Simulation summary

When MnCoPdNi [Pmmm] (+0.5% biaxial strain in the (001) plane) is calculated with LDA, the DOS within ~0.2 eV of EF is 1.412 states/eV per atom, the degree of spin polarisation around EF is -2.80 % and the maximum atom-resolved spin moment is 2.923 Bohr magnetons. When Ni3Cu3Ge2 [R3m] (at 3 GPa) is calculated with r²SCAN+rVV10, the DOS within ~0.2 eV of EF is 0.443 states/eV per atom. We ran r²SCAN on SnInAg2 [P3m1, trigonal] (+1.6% biaxial strain in the (0001) plane) (remark: doubtful) and found that its DOS within ~0.2 eV of EF is 0.351 states/eV per atom. We ran LDA on ReMoS4 [P-6m2, hexagonal] (at 2 GPa) and found that its DOS within ~0.2 eV of EF is 0.503 states/eV per atom. We ran revPBE on NaCaO2 [P4/mmm, tetragonal] and found that its DOS within ~0.2 eV of EF is 1.618 states/eV per atom and its Fermi velocity averaged over the Fermi surface is 0.988 10⁵ m/s. We ran r²SCAN on AgNiAu2 [F-43m, cubic] (at 10 GPa) (remark: doubtful) and found that its DOS within ~0.2 eV of EF is 0.445 states/eV per atom. We ran r²SCAN on PtRu9 [P-6m2, hexagonal] and found that its DOS within ~0.2 eV of EF is 0.845 states/eV per atom. We ran GGA-PBEsol on Th2SbPTe2 [P-4m2] and found that its DOS within ~0.2 eV of EF is 0.409 states/eV per atom. We ran GGA-PBE on Mo3Si (trimolybdenum silicide) [Pm-3n, cubic] (on the lattice of Cr3Si) and found that its DOS within ~0.2 eV of EF is 0.355 states/eV per atom. We ran GGA-PBEsol on Cu4O2SeS [P2, monoclinic] (-0.75% biaxial strain in the (001) plane) and found that its DOS within ~0.2 eV of EF is 0.428 states/eV per atom and its strain energy Es is 0.767 meV atom⁻¹. When Hf2ZrC3 [P-3m1, trigonal] (on the lattice of ZrTa2C3) is calculated with GGA-PBE, the DOS within ~0.2 eV of EF is 0.138 states/eV per atom. When Cu2La [P6/mmm, hexagonal] is calculated with LAK, the DOS within ~0.2 eV of EF is 0.573 states/eV per atom and the Fermi velocity averaged over the Fermi surface is 5.711 10⁵ m/s.